{"formula": "conversion of adsorbed CH₂CH and adsorbed oxygen into adsorbed CH₂C and adsorbed OH on Rh(211)", "xc": "optB88-vdW//rev-vdW-DF2", "remark": "the same calculation in rev-vdW-DF2 missed its lab check", "activation energy relative to the separately adsorbed reactants [eV]": 0.95}
{"formula": "conversion of adsorbed MoHO₂I and adsorbed hydrogen into adsorbed MoO₂I and adsorbed H₂ on Mo(110)", "xc": "RPBE//rev-vdW-DF2", "remark": "only an estimate, as no saddle converged", "activation energy relative to the separately adsorbed reactants [eV]": 1.27}
{"formula": "reaction Ru(acac)3* + O* → Ru(acac)2* + CH3C(O)2CHC(CH3)O* on Ru(10-15)", "case": "acac: acetylacetonate", "xc": "rev-vdW-DF2", "remark": "this method missed its lab check; the saddle is only one stage's, and another may be higher; the barrier may be far too high, as the path may not begin at the reactant's lowest pose; DFT didn't follow the whole path", "activation energy relative to the separately adsorbed reactants [eV]": 2.12}
{"formula": "TiI₄* + AlCl₃* -> AlCl₃I* + TiI₃* on Al-terminated Al₃Ti (110)", "xc": "rev-vdW-DF2", "remark": "this method missed its lab check; the program warned about an electronic state; only an estimate, as no saddle converged", "activation energy relative to the separately adsorbed reactants [eV]": 1.45}